[r2SCAN meta-GGA] amorphous InGaZnO4 (cooled at 3 K/ps), O atom (bonded to 1 In, 1 Ga and 1 Zn; 3.11 Å from the defect) at interstitial H (charge +1; as a hydroxyl; nearest metals Zn at 2.4 Å, In at 2.6 Å, In at 2.7 Å, Zn at 2.9 Å and Zn at 3.0 Å) (remark: not checked against measurements; a learned potential made the glass; without the cell's charged background, about 0.2 eV higher per unit of positive charge; with the core hole its sign may differ): initial-state chemical shift of the O 1s binding energy from its mean in the defect-free film = -0.75 eV, O 1s binding energy shift in the initial-state approximation, relative to the same atom without the defect = -0.09 eV